B2GP-PLYP-D3(BJ)//ωB97X-D3(BJ) gives the gas-phase DI process e⁻ + Co(CO)<sub>4</sub> → 2e⁻ + Co(CO)<sub>3</sub>⁺ + CO (remark: not checked against measurements; spin-contaminated) a thermochemical reaction threshold ΔE(0 K) of 8.74 eV.